tetragonal MgTi$_4$Pt$_5$ in P4/mmm, tetragonal
functional: r²SCAN
absolute value of the spin moment μ$_S$ at the Ti site (SOC included): 0.61 μB

monoclinic C$_{10}$H$_{12}$F$_4$I$_2$N$_2$O$_2$ in P2$_1$/c, monoclinic
functional: r2SCAN+rVV10
mean Bader atomic volume of carbon: 8.1 Å³
mean Bader atomic volume of hydrogen: 6.6 Å³
mean Bader atomic volume of oxygen: 15.2 Å³
mean Bader atomic volume of nitrogen: 9.6 Å³
mean Bader atomic volume of iodine: 46.6 Å³
mean Bader atomic volume of fluorine: 14.1 Å³

Y3Mg7Pt4 in C2/m
functional: r²SCAN
D(E$_F$): 0.54 per eV per atom

Sr3Pd2Cu3 in Cmcm
functional: r²SCAN
mean Bader atomic volume of strontium: 20.4 Å³
mean Bader atomic volume of palladium: 29.1 Å³
mean Bader atomic volume of copper: 24.3 Å³

tetragonal Au$_6$InGa in P4/mmm, tetragonal
functional: r²SCAN
unscreened free-electron (Drude) plasma energy: 7.61 eV
lowest bare plasma energy over all polarisations: 7.47 eV
localized surface plasmon resonance quality factor −ε$_1$/ε$_2$ at 633 nm: 1.3
solar absorptance α$_s$ (opaque): 24 %
VLT (10 nm film): 37 %
width of the hyperbolic region: 0.00 eV

orthorhombic YAuGa$_4$ in Cmcm, orthorhombic
functional: r²SCAN
optical reflectivity R at 450 nm: 65 %
optical reflectivity R at 550 nm: 64 %
optical reflectivity R at 633 nm: 65 %
optical reflectivity R at 650 nm: 65 %

orthorhombic Pb$_2$Sb$_2$S$_5$ in Pnma, orthorhombic
functional: r2SCAN+SOC
hole-band spin splitting: 0.00 meV
linear spin-splitting coefficient for holes: 0.00 eV Å
spin-splitting energy ΔE (CB): 0.00 meV
conduction-band spin-splitting constant α: 0.00 eV Å

monoclinic CaBiO$_3$ in P2$_1$/c, monoclinic
functional: r²SCAN
bulk elastic modulus: 124 GPa

K2Ti2Sn2O7 in P-3m1
functional: r2SCAN shifted to the HSE06 gap
RI (long-wavelength limit): 1.96
electronic dielectric constant: 3.86
index of refraction at 589 nm: 2.05
birefringence Δn at long wavelengths: 0.136
optical birefringence at 589 nm: 0.182
Abbe coefficient: 15

trigonal Cs$_2$In$_4$O$_7$ in P$\bar{3}$1m, trigonal
functional: r2SCAN+SOC
hole-band spin splitting: 0.00 meV
linear spin-splitting coefficient for holes: 0.00 eV Å
spin-splitting energy ΔE (CB): 0.00 meV
conduction-band spin-splitting constant α: 0.00 eV Å

tetragonal LaNiZnSn$_2$ in P4/nmm, tetragonal
functional: r²SCAN
lightness in the CIE L*a*b* color space: 76
a*: 3
CIE 1976 b* coordinate: -1
CIE 1976 a,b chroma: 3

rhombohedral Mg$_2$NiCr$_3$S$_8$ in R$\bar{3}$m, rhombohedral
functional: HSE06
theoretical bandgap energy: 0.00 eV

orthorhombic FeNi$_3$ in Imm2, orthorhombic
functional: r²SCAN
ħω_p: 6.49 eV
root mean square (RMS) electron velocity on the Fermi surface: 4.08 ×10⁵ m/s
ρ$_{0λ}$ product: 6.68 ×10⁻¹⁶ Ω m²
smallest principal plasma frequency: 5.93 eV
maximum Drude plasma frequency: 7.34 eV
ρλ product along the best axis: 4.33 ×10⁻¹⁶ Ω m²

orthorhombic Na$_4$Au$_2$SbAs in Amm2, orthorhombic
functional: r2SCAN+SOC
r2SCAN band gap with spin-orbit coupling: 0.43 eV

rhombohedral Hf$_4$C$_3$N in R$\bar{3}$m, rhombohedral
functional: r²SCAN
remark: metallic, and in good metals electrons carry most of the heat
electronic thermal conductivity κ$_e$ at 300 K estimated using the Wiedemann-Franz law: 55 W/mK
bulk/shear modulus ratio: 1.26
longitudinal sound velocity: 6.35 km/s
transverse elastic wave velocity v$_t$: 3.95 km/s
v$_m$: 4.35 km/s
θ$_{Debye}$: 561 K
lower limit of lattice thermal conductivity: 1.5 W/mK

trigonal Li$_3$LaBi$_2$ in P$\bar{3}$m1, trigonal
functional: r²SCAN
valence-band hole effective mass within the ab plane: 1.1 m₀
c-axis hole effective mass: 0.15 m₀

monoclinic LiCdInSe$_3$ in Cm, monoclinic
functional: r2SCAN+rVV10
hole effective mass along b: 0.36 m₀
c-axis hole effective mass: 1.1 m₀
effective mass of holes normal to the (100) plane: 10 m₀

Fe3Ni3Al2 in Pmmm
functional: r²SCAN
magnetisation μ$_{0M}$: 1.19 T
P(E$_F$): -51 %

monoclinic K$_2$InPu$_3$O$_{12}$ in C2, monoclinic
functional: HSE06
theoretical bandgap energy: 2.18 eV

C18H12Dy2O14 in P-1
functional: r2SCAN+rVV10
modulus of rigidity: 13.7 GPa
Young's modulus E: 36.3 GPa
negative ratio of transverse to axial strain: 0.33
calculated density: 2.64 g/cm³
inverse volume compressibility: 25.7 GPa
elastic anisotropy (universal index): 4.7

cubic Sr$_2$ZrRuO$_6$ in Fm$\bar{3}$m, cubic
functional: r²SCAN
net magnetization: 0.20 μB/atom

ThI3Cl in C2/m, #12
functional: r2SCAN+rVV10 shifted to the HSE06 gap
principal refractive index at 589 nm (41° from a): 2.10
RI at 589 nm (32° from the c axis): 2.14
refractive index n$_b$ at 589 nm: 2.26

KMg4(PO4)3 in Pnnm
functional: r²SCAN
volume per atom: 12.1 Å³/atom

monoclinic KNiFe(PO$_4$)$_2$ in P2$_1$/c, monoclinic
functional: HSE06
maximum magnitude of the atomic-sphere moment μ(Fe): 3.97 μB
maximum magnitude of the atomic-sphere moment μ(Ni): 1.73 μB
maximum magnitude of the atomic-sphere moment μ(O): 0.10 μB

(C12H10O4N2)Cl2 in C2
functional: r2SCAN+rVV10
bulk/shear modulus ratio: 2.81
longitudinal sound velocity: 4.16 km/s
transverse elastic wave velocity v$_t$: 2.04 km/s
v$_m$: 2.29 km/s
θ$_{Debye}$: 311 K
lower limit of lattice thermal conductivity: 0.95 W/mK

Ru2SbTe3 in Pm
functional: r²SCAN
avg. Bader charge (Ru): -0.18 e
avg. Bader charge (Sb): 0.34 e
avg. Bader charge (Te): 0.01 e

tetragonal Y$_5$Rh$_2$Sn in I4/mcm, tetragonal
functional: r²SCAN
net magnetization: 0.00 μB/atom

triclinic C$_8$H$_{32}$N$_4$O$_{16}$P$_4$ in P$\bar{1}$, triclinic
functional: r2SCAN+rVV10
energy above the convex hull: 93 meV per atom
cohesive energy per atom: 4.28 eV/atom
calculated density: 1.73 g/cm³

tetragonal Ti$_2$NbSi in P4/mmm, tetragonal
functional: r²SCAN
d$_{NN}$(Ti–Nb): 2.75 Å
d$_{NN}$(Ti–Si): 2.75 Å

Ti6N in P-31m
functional: r²SCAN
ΔH$_f$: -0.60 eV/atom

orthorhombic TiPTe in Immm, orthorhombic
functional: r²SCAN
solar absorptance α$_s$ (opaque): 51 %
VLT (10 nm film): 24 %
width of the hyperbolic region: 0.00 eV
average interband contribution to Im(ε) in the 800–2500 nm range: 22

PbZnNiO4 in Imma
functional: r2SCAN+U
electric field gradient V$_{zz}$ at Ni: 0.24 ×10²¹ V/m²
nickel electric field gradient (EFG) asymmetry parameter: 0.95
size of the Ni NMR quadrupolar coupling C$_Q$: 0.956 MHz
highest Ni NQR frequency: 0.544 MHz